{"compound": "MgAuScSiS4", "space_group": "P3m1, no. 156", "method": "r²SCAN+rVV10", "net spin moment [μB/atom]": 0.00}
{"compound": "TaCrRu2", "space_group": "Fm-3m", "method": "r2SCAN", "net spin moment [μB/atom]": 0.00}
{"compound": "Hg2TeI2", "space_group": "I-42d, no. 122", "method": "r²SCAN+rVV10", "net spin moment [μB/atom]": 0.00}
{"compound": "ErFe3N4", "space_group": "P4/mmm, no. 123", "method": "r2SCAN", "remark": "4f moments left out", "net spin moment [μB/atom]": 0.00}
{"compound": "Fe4Be23B4", "space_group": "R-3m, no. 166", "method": "r2SCAN", "remark": "the magnetic order is undecided", "net spin moment [μB/atom]": 0.03}
{"compound": "Si2B11P", "space_group": "Cm, no. 8", "method": "r2SCAN", "net spin moment [μB/atom]": 0.00}
{"compound": "Rh5AuC4", "space_group": "P-3", "method": "r2SCAN", "net spin moment [μB/atom]": 0.00}
{"compound": "RbNbO3", "space_group": "P63/mmc", "method": "r2SCAN", "net spin moment [μB/atom]": 0.00}
{"compound": "NbS", "space_group": "P-6m2, no. 187", "method": "r2SCAN", "net spin moment [μB/atom]": 0.00}
{"compound": "CuMgNiCoSe4", "space_group": "P21/m", "method": "r²SCAN+rVV10", "net spin moment [μB/atom]": 0.00}
{"compound": "BeGeW2Te6", "space_group": "P312", "method": "r²SCAN+rVV10", "net spin moment [μB/atom]": 0.00}
{"compound": "Fe2PdS4", "space_group": "Cmm2, no. 35", "method": "r²SCAN+rVV10", "net spin moment [μB/atom]": 0.29}